Computed values

[r2SCAN+U] antifluorite sodium monoxide, no spin: heat of formation = -1.41 eV/atom [experimental value: Na2O (Fm-3m): formation enthalpy -415.9 kJ/mol (298 K)]
[r2SCAN] B2 PdMg, no spin: heat of formation = -0.72 eV/atom
[r2SCAN] palladium monoselenide (P4_2/m): heat of formation = -0.39 eV/atom
[r2SCAN+U] Ti7Fe9O24 (P1): heat of formation = -2.47 eV/atom
[r2SCAN] Zr3Hf (P6/mmm): heat of formation = -0.02 eV/atom
[r2SCAN+U] TlCr3O8 (C2/m): heat of formation = -1.77 eV/atom
[r2SCAN] Pd5Mn3 (Cmmm): heat of formation = -0.48 eV/atom
[r2SCAN+rVV10] InMgF5 (C2/c): heat of formation = -3.14 eV/atom
[r2SCAN+rVV10] GaIn3As4 (P-43m): heat of formation = -0.09 eV/atom
[r2SCAN+U] FeTlO3 (Pnma): heat of formation = -1.26 eV/atom
[r2SCAN] RhZr6Te2 (P-62m): heat of formation = -0.74 eV/atom
[r2SCAN+rVV10] indium monobismuthide (F-43m): heat of formation = -0.04 eV/atom
[r2SCAN] AlGaFe (P4/nmm): heat of formation = -0.10 eV/atom
[r2SCAN] InLi5Cl8 (Cmmm): heat of formation = -1.88 eV/atom
[rev-vdW-DF2] GeTe3 (Pmm2): heat of formation = 0.01 eV/atom
[r2SCAN] HoGaO3 (Pnma): heat of formation = -3.04 eV/atom